Computed values

Calculations on TiNbSb (space group Pnma) with r2SCAN+rVV10 (remark: doubtful: it includes the strain energy of another functional's geometry) yield a relative energy vs. the I4mm polymorph of -21.51 meV/atom.

With PET-OMat-S (machine-learned potential), we obtain for AuSnBi (space group R-3m) (remark: doubtful: it includes the strain energy of another functional's geometry) a relative energy vs. the I4mm polymorph of 15.85 meV/atom.

Calculations on MgPtGa (space group P-6m2) with MACE-MPA-0 (machine-learned potential) yield a relative energy vs. the I4mm polymorph of -56.55 meV/atom.